WS2 doped to 10^20.6 cm⁻³ with tantalum, grown at 1100 °C in 10^−3.5 bar of hydrogen with the anion chemical potential a fraction 0.3 of the way from the anion-poor to the anion-rich limit, and subsequently annealed at 425 °C by VASP (PBEsol) (remark: hydrogen from H2 or its compound with the anion, whichever gives it the lower chemical potential) => log10 of the holes per cm³ 20.60, log10 of the solubility per cm³ 20.97, supersaturation -0.303 eV